Simulation summary

Crystal, Symmetry, Functional, Result
ThB2O5, C2/c, DFT-r2SCAN, average net Bader charge per Th atom 2.92 e; average net Bader charge per B atom 2.43 e; average net Bader charge per O atom -1.56 e
C22H24N2O6, P-1, r²SCAN+rVV10, average net Bader charge per C atom 0.37 e; average net Bader charge per H atom 0.06 e; average net Bader charge per O atom -1.19 e; average net Bader charge per N atom -1.26 e
Sc6GeSi2S3, C2/m, DFT-r2SCAN, average net Bader charge per Sc atom 1.62 e; average net Bader charge per Ge atom -1.75 e; average net Bader charge per Si atom -1.79 e; average net Bader charge per S atom -1.47 e
SnB12H12, "C2/c, monoclinic", DFT-r2SCAN, average net Bader charge per Sn atom 1.37 e; average net Bader charge per B atom 0.50 e; average net Bader charge per H atom -0.62 e
La3Ni2Si7, "Cmmm, orthorhombic", DFT-r2SCAN, average net Bader charge per La atom 1.40 e; average net Bader charge per Ni atom -0.70 e; average net Bader charge per Si atom -0.40 e
ScNi4Si, "Cmmm, orthorhombic", DFT-r2SCAN, average net Bader charge per Sc atom 1.66 e; average net Bader charge per Ni atom -0.46 e; average net Bader charge per Si atom 0.19 e
Co5Ir, "Cmmm, orthorhombic", DFT-r2SCAN, average net Bader charge per Co atom 0.17 e; average net Bader charge per Ir atom -0.84 e
Sr3GeP4, "Pnma, orthorhombic", r²SCAN+rVV10, average net Bader charge per Sr atom 1.43 e; average net Bader charge per Ge atom 0.57 e; average net Bader charge per P atom -1.21 e
MoRuRhIr, "Pmmm, orthorhombic", DFT-r2SCAN, average net Bader charge per Mo atom 1.06 e; average net Bader charge per Ru atom -0.08 e; average net Bader charge per Rh atom -0.32 e; average net Bader charge per Ir atom -0.66 e
AgBiOF2, "Cmcm, orthorhombic", DFT-r2SCAN, average net Bader charge per Ag atom 0.68 e; average net Bader charge per Bi atom 2.09 e; average net Bader charge per O atom -1.17 e; average net Bader charge per F atom -0.80 e
MnSnSb, "Fmmm, orthorhombic", DFT-r2SCAN, average net Bader charge per Mn atom 0.45 e; average net Bader charge per Sn atom -0.10 e; average net Bader charge per Sb atom -0.35 e
Mg2Cr2O7, "C2/m, monoclinic", r²SCAN+U, average net Bader charge per Mg atom 1.77 e; average net Bader charge per Cr atom 2.16 e; average net Bader charge per O atom -1.12 e